Calculations on the (11-20) face of AgCu3Al3 (space group R3m, No. 160) (film 4.1 angstroms in thickness) with HSE (remark: doubtful: the cells may differ in a second way, such as a distortion that only some of them made, so their differences needn't come from the stated change) yield a work function φ of 4.34 eV.
Calculations on the (100) face of YNiAl2 (space group Cmmm, No. 65) (film 10.4 angstroms in thickness) with HSE yield a work function φ of 4.23 eV.
Calculations on the (101) face of Ba5AgZn4 (space group P4/mmm, No. 123) (film 11.8 angstroms in thickness) with HSE yield a work function φ of 2.70 eV.
With BLYP, we obtain for the (110) face of Y2IrNi (space group Fm-3m, No. 225) (film 7.1 angstroms in thickness) a work function φ of 2.55 eV.
Calculations on the (10-10) surface of ReB2-type RuB2 (space group P63/mmc) (10.0 Å film) with WC yield a work function φ of 4.95 eV.
With SOGGA, we obtain for the (101) face of Y5RhAu4 (space group P4/mmm, No. 123) (film 10.3 angstroms in thickness) a work function φ of 3.58 eV.
Calculations on a (100)-cut slab of LaPdGaAl2 (thickness ≈ 9 Å, indexed as {100} in the underlying tetragonal cell) with r²SCAN yield a work function φ of 3.90 eV.
With r2SCAN+SOC, we obtain for a sheet of Ta4WSe10 a work function φ of 5.41 eV.
With HSE, we obtain for the (110) face of Fe7Ga3 (space group C2/m, No. 12) (film 10.5 angstroms in thickness) a work function φ of 4.07 eV.
With GGA-PBEsol, we obtain for the (110) surface of MnFeNi2 (space group Pmmm) (4.0 Å film) (remark: not the ground state; doubtful: the cells may differ in a second way, such as a distortion that only some of them made, so their differences needn't come from the stated change) a work function φ of 4.71 eV.
With HISS, we obtain for the (010) surface of Pd3AgTe (space group P21/m) (9.4 Å film) a work function φ of 4.71 eV.
Calculations on the (110) face of Nb3W4Mo (space group P4mm, No. 99) (film 6.7 angstroms in thickness) with HSE yield a work function φ of 4.72 eV.